Calculated properties

formula, symmetry, case, method, remark, result
"I atom transfer from adsorbed SiI3CH3 to the Si-terminated Mo3Si(110) surface, leaving SiI2CH3*", -, -, r2SCAN+rVV10//rev-vdW-DF2, not checked against measurements, "reaction energy E_rxn, non-interacting separate adsorbates -0.55 eV"
MgO, -, "tin atom occupying a magnesium lattice site (Sn(Mg)), +2 charge state, 1 × 10²⁰ defects per cm³, excluding phonon scattering by free carriers", HSE06 (partly with r2SCAN force constants) + T-matrix and Boltzmann transport, the same calculation in r2SCAN missed its lab check on dopants that give free carriers; the defect's scattering is probably a little low, average phonon-defect scattering rate at 2 THz 1.6 ns⁻¹; average phonon-defect scattering rate at 3 THz 12 ns⁻¹; average phonon-defect scattering rate at 4 THz 83 ns⁻¹; average phonon-defect scattering rate at 6 THz 170 ns⁻¹; average phonon-defect scattering rate at 8 THz 94 ns⁻¹; average phonon-defect scattering rate at 12 THz 190 ns⁻¹
CHCHCHCHCCHC* + O* -> CCHCHCHCCHC* + OH* on Rh (111), -, -, harmonic transition-state theory on optB88-vdW//rev-vdW-DF2, the same calculation in rev-vdW-DF2 missed its lab check on barriers, "log10 of the forward rate coefficient in s⁻¹ per surface site at 200 °C, for unit coverages of the reactants -1.1; log10 of the forward rate coefficient in s⁻¹ per surface site at 300 °C, for unit coverages of the reactants 1.5; log10 of the forward rate coefficient in s⁻¹ per surface site at 400 °C, for unit coverages of the reactants 3.3; log10 of the reverse rate constant in s⁻¹ at 300 °C, per site at unit coverages 2.3"
the reaction Mo(N(CH3)2)2* + H* → Mo(N(CH3)2)* + HN(CH3)2* on Mo(321), -, -, rev-vdW-DF2, "the saddle is only one stage's, and another may be higher; DFT didn't follow the whole path", "stretched Mo-N bond length in the TS geometry (bond breaking) 2.23 Å; r(N···H) of the newly forming bond in the transition structure 1.31 Å; ν_imag of the transition state (magnitude, slab frozen) 1155 cm⁻¹; q_Bader(ads) at the TS -0.41 e; ZPE difference between transition state and initial state 0.01 eV"
clean Ir(111), -, "surface Ir atom (bonded to 9 Ir, and to N of the adsorbate; 0.1 Å above the adsorbate-free surface's top heavy atom) beside intact adsorbed NH3, θ = 0.98 nm⁻²", r2SCAN on r2SCAN+rVV10 geometries, -, "ground-state partial charge on Ir from Bader analysis 0.12 e; final-state Bader charge of Ir, including the core-hole charge -0.04 e"
InGaZnO4, "P2/m, #10", "phosphorus atom occupying an oxygen lattice site (P(O)), Ga and Zn ordered in rows, charge +2, spin 1/2, on the O site with 2 Ga and 2 Zn at a mean 2.03 Å, about C1 symmetry, nucleus: Ga with 4 O at 1.85 to 2.18 Å and 1 P at 2.32 Å, 2.32 Å from the atom with the most spin", PBEsol on HSE06 geometries, this charge is never the stable one, C_Q(⁶⁹Ga) 22.6 MHz; atomic spin population (Voronoi partitioning) 0.025 electrons
amorphous oxide with a metal composition of In:Ga:Zn = 1:3:2, -, "O vacancy (charge +1; the missing O was bonded to 3 In and 1 Ga; nearest metals Ga at 1.8 Å, In at 2.4 Å, In at 2.5 Å, In at 2.6 Å and Zn at 3.0 Å)", HSE06, not checked against measurements; a learned potential made the glass, ΔE vs. the mean of the q+1 and q−1 charge states (state q never stable if ΔE > 0) 0.73 eV
amorphous HfO2 with 6.7×10¹⁴ OH/cm², -, "H2O adsorbed on a full inhibitor layer of chlorotrimethylsilane (bound by SiMe3Cl + H* → SiC3H9* + HCl; 2.5 per nm²), 1.19 nm² periodic slab model", r2SCAN+rVV10, this method missed its lab check on layers' densities and losses; one patch of a glass that a learned potential made, molecular adsorption energy (negative if bound) -1.01 eV